Relaxed structures from a DFT study of the ligand transfer F* + AlCl(CH3)2 → Cl* + AlF(CH3)2, which hands Cl to the added Al atom (originally bonded to 5 F; already with 2 Cl in place of as many F) on α-AlF3(01-12) with one added AlF3 unit

They can include metastable forms and reference structures, such as a clean host or a free molecule. Learned potentials proposed many of the starting structures, and made any amorphous part.

A slab (Al50C2Cl3F145H6), relaxed in r2SCAN+rVV10 with the first 56 atoms held:
206
Lattice="13.872 0 0 0.5614 13.8607 0 0 0 27.5" pbc="T T F"
F 6.68 0.451 6
F 13.616 0.451 6.001
F 3.353 3.916 6
F 10.285 3.914 6.001
F 6.958 7.379 6.001
F 13.898 7.383 6
F 3.633 10.847 6
F 10.57 10.849 6
F 1.965 0.369 7.363
F 8.901 0.369 7.363
F 3.991 1.794 7.396
F 10.927 1.794 7.397
F 5.574 3.834 7.363
F 12.509 3.834 7.362
F 0.663 5.26 7.395
F 7.6 5.259 7.396
F 2.246 7.3 7.363
F 9.181 7.299 7.362
F 4.272 8.725 7.396
F 11.207 8.725 7.395
F 5.854 10.765 7.363
F 12.791 10.765 7.363
F 0.944 12.19 7.396
F 7.88 12.19 7.396
Al 0.153 0.141 7.579
Al 7.089 0.141 7.579
Al 3.762 3.606 7.579
Al 10.697 3.606 7.58
Al 0.434 7.072 7.579
Al 7.37 7.071 7.579
Al 4.042 10.536 7.579
Al 10.978 10.537 7.579
Al 3.605 0.18 7.966
Al 10.541 0.18 7.967
Al 0.277 3.646 7.966
Al 7.214 3.645 7.967
Al 3.886 7.111 7.966
Al 10.822 7.111 7.965
Al 0.559 10.576 7.966
Al 7.494 10.576 7.966
F 6.93 1.913 8.076
F 13.866 1.913 8.076
F 2.002 3.298 8.083
F 8.938 3.297 8.086
F 3.603 5.378 8.076
F 10.539 5.378 8.075
F 5.611 6.763 8.085
F 12.546 6.763 8.082
F 7.211 8.843 8.075
F 14.147 8.843 8.077
F 2.283 10.227 8.084
F 9.219 10.228 8.083
F 3.883 12.308 8.076
F 10.819 12.308 8.077
F 5.891 13.693 8.084
F 12.827 13.693 8.084
F 4.107 3.343 9.448
F 11.032 3.349 9.418
F 7.749 6.804 9.422
F 4.421 10.255 9.419
F 11.348 10.272 9.426
F 8.036 13.734 9.423
F 0.79 6.841 9.46
F 1.079 13.756 9.451
F 3.294 0.617 9.606
F 10.243 0.607 9.619
F 6.95 4.067 9.623
F 13.886 4.068 9.603
F 3.561 7.544 9.606
F 10.527 7.536 9.618
F 7.173 10.996 9.616
F 14.116 10.956 9.622
F 4.563 12.391 10.849
F 5.471 0.593 10.857
F 12.402 0.605 10.938
F 7.647 2.01 10.904
F 4.289 5.472 10.858
F 11.204 5.488 10.894
F 5.734 7.527 10.854
F 7.871 8.945 10.896
F 2.408 10.971 10.875
F 9.331 10.997 10.878
F 11.489 12.413 10.882
F 0.691 2.003 10.964
F 2.138 4.045 11.042
F 9.078 4.093 10.974
F 12.676 7.56 10.973
F 0.945 8.923 10.985
Al 7.218 0.275 11.14
Al 10.817 3.74 11.15
Al 7.479 7.2 11.136
Al 4.153 10.66 11.132
Al 11.088 10.677 11.143
Al 0.283 0.258 11.21
Al 3.912 3.73 11.195
Al 0.552 7.193 11.235
Al 3.755 0.263 11.312
Al 0.384 3.742 11.322
Al 4.02 7.196 11.315
Al 10.681 0.283 11.357
Al 7.365 3.738 11.377
Al 10.952 7.22 11.359
Al 0.687 10.661 11.363
Al 7.623 10.676 11.352
F 12.511 3.359 11.472
F 3.518 2.014 11.644
F 10.399 2.045 11.624
F 5.64 3.359 11.563
F 7.084 5.504 11.624
F 13.988 5.498 11.555
F 2.291 6.846 11.61
F 9.191 6.888 11.605
F 3.778 8.961 11.615
F 10.679 8.984 11.613
F 5.869 10.35 11.618
F 12.798 10.348 11.623
F 7.375 12.439 11.619
F 14.311 12.409 11.594
F 2.584 13.775 11.597
F 9.485 13.8 11.612
F 6.889 0.734 12.888
F 3.84 4.226 12.92
F 10.707 4.194 12.934
F 7.147 7.655 12.878
F 3.844 11.122 12.886
F 10.756 11.146 12.878
F 0.044 0.59 12.961
F 4.438 6.957 13.037
F 0.346 7.476 13.035
F 4.759 13.76 13.013
F 7.721 3.484 13.116
F 0.426 3.616 13.066
F 11.302 6.957 13.075
F 1.093 10.42 13.072
F 7.993 10.405 13.082
F 11.602 13.856 13.071
F 2.189 0.651 14.341
F 4.379 2.059 14.274
F 9.052 0.641 14.409
F 11.256 2.15 14.382
F 9.299 7.608 14.38
F 11.46 9.1 14.43
F 5.972 11.027 14.428
F 12.911 11.084 14.393
F 1.286 12.482 14.431
F 8.134 12.537 14.438
Al 7.319 0.416 14.532
F 2.29 3.358 14.484
F 7.878 5.611 14.479
Al 7.577 7.341 14.522
F 2.421 7.568 14.47
F 4.526 9.058 14.503
Al 4.233 10.817 14.538
Al 11.175 10.833 14.527
Al 10.953 3.871 14.621
F 5.763 4.099 14.589
Al 0.417 0.335 14.724
Al 4.021 3.802 14.66
F 0.907 5.489 14.693
Al 3.923 0.38 14.751
Al 0.666 7.298 14.823
Al 4.157 7.275 14.809
Al 10.831 0.399 14.896
F 0.086 2.065 14.872
Al 0.588 3.748 14.863
Al 11.053 7.35 14.899
Al 0.797 10.795 14.896
Al 7.75 10.784 14.918
Al 7.516 3.849 14.982
F 0.454 9.042 15.039
F 5.675 0.077 15.13
F 9.315 3.508 15.104
F 12.669 4.103 15.085
F 3.778 5.539 15.072
F 10.707 5.547 15.101
F 5.932 7.002 15.093
F 12.807 6.997 15.079
F 7.416 8.98 15.14
F 2.632 10.475 15.14
F 9.54 10.486 15.104
F 13.137 13.857 15.062
F 7.188 2.04 15.181
F 4.134 12.491 15.156
F 11.011 12.465 15.152
F 3.598 0.98 16.401
F 3.734 3.385 16.398
F 10.535 0.878 16.464
F 3.961 7.648 16.521
F 10.723 7.751 16.482
F 0.495 11.177 16.49
F 7.425 11.186 16.5
F 1.178 3.45 16.578
F 7.341 4.251 16.587
Cl 0.938 0.483 16.991
Al 2.479 2.251 17.132
Cl 1.018 7.039 17.116
H 2.196 10.23 17.805
Al 3.001 7.79 18.067
H 3.9 10.156 18.282
C 2.916 9.691 18.423
H 3.651 5.399 18.69
Cl 2.772 2.453 19.173
C 3.596 6.356 19.214
H 2.64 9.883 19.463
H 4.594 6.561 19.615
H 2.937 6.208 20.074

A slab (Al50C2Cl3F145H6), relaxed in r2SCAN+rVV10 with the first 56 atoms held:
206
Lattice="13.872 0 0 0.5614 13.8607 0 0 0 27.5" pbc="T T F"
F 6.68 0.451 6
F 13.616 0.451 6.001
F 3.353 3.916 6
F 10.285 3.914 6.001
F 6.958 7.379 6.001
F 13.898 7.383 6
F 3.633 10.847 6
F 10.57 10.849 6
F 1.965 0.369 7.363
F 8.901 0.369 7.363
F 3.991 1.794 7.396
F 10.927 1.794 7.397
F 5.574 3.834 7.363
F 12.509 3.834 7.362
F 0.663 5.26 7.395
F 7.6 5.259 7.396
F 2.246 7.3 7.363
F 9.181 7.299 7.362
F 4.272 8.725 7.396
F 11.207 8.725 7.395
F 5.854 10.765 7.363
F 12.791 10.765 7.363
F 0.944 12.19 7.396
F 7.88 12.19 7.396
Al 0.153 0.141 7.579
Al 7.089 0.141 7.579
Al 3.762 3.606 7.579
Al 10.697 3.606 7.58
Al 0.434 7.072 7.579
Al 7.37 7.071 7.579
Al 4.042 10.536 7.579
Al 10.978 10.537 7.579
Al 3.605 0.18 7.966
Al 10.541 0.18 7.967
Al 0.277 3.646 7.966
Al 7.214 3.645 7.967
Al 3.886 7.111 7.966
Al 10.822 7.111 7.965
Al 0.559 10.576 7.966
Al 7.494 10.576 7.966
F 6.93 1.913 8.076
F 13.866 1.913 8.076
F 2.002 3.298 8.083
F 8.938 3.297 8.086
F 3.603 5.378 8.076
F 10.539 5.378 8.075
F 5.611 6.763 8.085
F 12.546 6.763 8.082
F 7.211 8.843 8.075
F 14.147 8.843 8.077
F 2.283 10.227 8.084
F 9.219 10.228 8.083
F 3.883 12.308 8.076
F 10.819 12.308 8.077
F 5.891 13.693 8.084
F 12.827 13.693 8.084
F 11.041 3.351 9.421
F 0.809 6.828 9.412
F 7.745 6.801 9.42
F 4.418 10.256 9.419
F 11.352 10.266 9.425
F 4.096 3.35 9.452
F 1.083 13.768 9.456
F 8.017 13.753 9.465
F 3.313 0.623 9.606
F 10.252 0.605 9.619
F 6.951 4.048 9.627
F 13.887 4.045 9.61
F 3.558 7.54 9.609
F 10.499 7.539 9.611
F 7.169 10.998 9.611
F 14.121 10.966 9.624
F 4.57 12.391 10.838
F 5.485 0.596 10.927
F 12.411 0.604 10.932
F 4.266 5.478 10.862
F 11.203 5.491 10.889
F 5.724 7.529 10.862
F 12.658 7.572 10.886
F 0.942 8.932 10.937
F 7.871 8.938 10.875
F 2.407 10.975 10.897
F 9.337 10.986 10.882
F 11.509 12.402 10.874
F 0.69 2.02 11.029
F 7.647 2 10.977
F 9.077 4.091 10.959
F 2.123 4.059 11.066
Al 0.535 7.206 11.133
Al 7.47 7.197 11.133
Al 4.159 10.663 11.133
Al 11.094 10.676 11.14
Al 0.287 0.257 11.215
Al 7.229 0.265 11.235
Al 3.907 3.734 11.202
Al 10.812 3.738 11.152
Al 3.761 0.267 11.313
Al 0.376 3.762 11.347
Al 4.009 7.199 11.335
Al 10.944 7.221 11.343
Al 7.622 10.665 11.329
Al 10.69 0.278 11.354
Al 7.363 3.736 11.384
Al 0.69 10.661 11.371
F 12.511 3.369 11.496
F 13.963 5.53 11.496
F 3.505 2.02 11.637
F 10.406 2.041 11.623
F 5.634 3.37 11.566
F 7.079 5.508 11.611
F 2.253 6.869 11.598
F 9.189 6.891 11.61
F 3.764 8.967 11.609
F 10.684 8.983 11.614
F 5.872 10.336 11.616
F 12.803 10.337 11.629
F 7.38 12.406 11.637
F 14.314 12.402 11.61
F 2.585 13.772 11.582
F 9.513 13.769 11.611
F 3.828 4.226 12.92
F 10.697 4.214 12.929
F 14.099 7.519 12.924
F 7.148 7.665 12.875
F 3.874 11.142 12.884
F 10.769 11.144 12.884
F 0.047 0.571 12.963
F 6.975 0.625 13.009
F 4.404 6.948 13.049
F 4.73 13.761 13.005
F 7.737 3.535 13.109
F 0.389 3.796 13.118
F 11.33 6.97 13.064
F 7.984 10.346 13.066
F 1.08 10.359 13.094
F 11.635 13.833 13.058
F 2.178 0.661 14.334
F 4.34 2.079 14.275
F 11.281 2.161 14.308
F 9.104 0.627 14.401
F 2.34 7.511 14.361
F 9.291 7.614 14.363
F 4.517 9.066 14.371
F 11.461 9.096 14.426
F 12.94 11.032 14.419
F 8.118 12.446 14.447
F 1.293 12.46 14.445
F 2.261 3.432 14.497
F 7.891 5.617 14.479
Al 7.556 7.327 14.518
Al 4.227 10.798 14.537
Al 11.199 10.837 14.529
Al 10.948 3.861 14.614
F 5.751 4.139 14.584
Al 0.615 7.317 14.597
F 5.988 11.005 14.578
Al 0.425 0.331 14.722
Al 3.915 0.386 14.733
Al 4.016 3.825 14.667
Al 7.374 0.369 14.774
F 0.101 2.079 14.834
Al 7.783 10.736 14.845
Al 10.854 0.416 14.874
Al 0.572 3.768 14.922
Al 4.116 7.302 14.868
Al 11.033 7.351 14.886
Al 0.826 10.774 14.934
Al 7.505 3.856 14.972
F 0.874 5.574 14.965
F 13.155 13.842 15.036
F 5.62 0.042 15.093
F 7.147 2.098 15.084
F 9.324 3.508 15.111
F 12.654 4.099 15.143
F 3.751 5.544 15.074
F 10.724 5.557 15.078
F 5.926 7.019 15.09
F 12.827 7.041 15.109
F 9.556 10.47 15.111
F 4.096 12.481 15.119
F 0.514 8.964 15.162
F 7.438 8.978 15.159
F 2.635 10.449 15.153
F 11.044 12.458 15.17
F 3.585 0.968 16.394
F 10.681 0.963 16.438
F 3.719 3.375 16.401
F 3.809 7.771 16.439
F 10.713 7.753 16.471
F 0.5 11.144 16.522
F 1.165 3.428 16.615
F 7.354 4.266 16.577
F 7.542 11.055 16.562
Cl 7.831 0.074 17.026
Cl 0.923 0.482 16.984
Al 2.491 2.232 17.142
H 4.957 12.466 17.441
Al 7.444 12.118 18.047
C 5.553 12.417 18.356
H 9.695 11.182 18.829
H 5.378 13.359 18.884
H 5.122 11.626 18.977
Cl 2.795 2.407 19.185
C 8.756 11.469 19.309
H 8.392 10.598 19.86
H 9.003 12.233 20.051
